Computed values

LiAgCaBr4 (Imma) by r²SCAN+rVV10 -> hole eff. mass (c direction) 1.5 mₑ, m*$_{h}$,b 2.8 mₑ, effective hole mass parallel to a 2.9 mₑ
ScPdCu4 (F-43m) by r2SCAN meta-GGA -> cell volume per atom 13.4 A^3/atom
LiYb3Cd2 (P-3m1) by r2SCAN meta-GGA -> imaginary part of the dielectric constant due to interband transitions at 3 eV 7.0, imaginary part of the dielectric constant due to interband transitions at 5 eV 4.0
CsTl2LaBr6 (R3) by r²SCAN+rVV10 shifted to the HSE06 gap -> real part of the refractive index at 589 nm with the electric field perpendicular to c 1.89, refractive index at 589 nm for light polarized along c 1.86
TiTaRhAu (P4mm) by r2SCAN meta-GGA -> unscreened Drude plasma frequency ħω_p 3.54 eV, minimum principal-axis bare plasma energy ħω_p,min 2.22 eV, lowest plasmon frequency 13.26 eV, solar absorptance at zero transmittance 43 %, visible light transmittance of a 10 nm film 19 %, spectral width of the hyperbolic regime 0.00 eV
Ti$_{2}$Co$_{3}$Si (P6$_{3}$/mmc) by r2SCAN meta-GGA -> mean interband ε″ (800–2500 nm) 51
ScMnCu$_{4}$Ga$_{2}$ (P4/mmm) by r2SCAN meta-GGA -> Mn NQCC (absolute value) 8.79 MHz, frequency of the uppermost Mn NQR line 2.64 MHz, EFG tensor eigenvalue V$_{zz}$ for Cu 0.24 ×10²¹ V/m², η$_{Q}$(Cu) 0.62, Cu NQCC (absolute value) 1.29 MHz, frequency of the uppermost Cu NQR line 0.686 MHz
PbCu2SiS4 (P3221) by r²SCAN + spin-orbit coupling -> r2SCAN+SOC band gap 0.76 eV [observed: PbCu2SiS4 (α, trigonal): band gap = 1.69 eV]